First-principles data

TiCuNaS₃ [Pnma], (100) facet
functional: r²SCAN
IP: 3.37 eV

PbO₂ [Pnma], (101) facet
functional: r²SCAN
IP: 8.07 eV

MnGe2Se4 [C2/m], (100) surface
functional: r2SCAN+rVV10
IP: 5.03 eV

Tb₂SiO₄Se [Pbcm], (100) facet
functional: r²SCAN
remark: 4f levels left out
IP: 5.63 eV

cubic TiPbO₃, (100) facet
functional: r2SCAN+rVV10
IP: 5.66 eV
lab value: TiPbO3 (P4mm): ionisation energy 6.9 eV (valence band maximum relative to vacuum)

PdCaBa₄Si₈B₄O₂₈ [Fmm2], (100) facet
functional: r²SCAN
IP: 6.68 eV

In₂Y₄O [I4/mmm], (001) facet
functional: r²SCAN
IP: 3.25 eV

minrecordite CaZnC₂O₆, (101̄4) facet
functional: r²SCAN
IP: 6.50 eV

vacancy-ordered double perovskite PdRb₂Br₆, (111) facet
functional: r2SCAN+rVV10
IP: 6.35 eV

Pd₂Se₃ [Pmmn], (001) facet
functional: r2SCAN+rVV10
IP: 4.89 eV

NaTmW2O8 [P2/c], (010) surface
functional: r²SCAN
remark: 4f levels left out
IP: 7.80 eV

VErO₄ [I4₁/amd], (100) facet
functional: r²SCAN
remark: 4f levels left out
IP: 7.63 eV